With MACE-MPA-0 (machine-learned potential), we obtain for a neutral O interstitial in Ba2CuTeO6 (I4/mmm) (30-atom cell, from the pure elements) a ΔEf of 0.9 eV.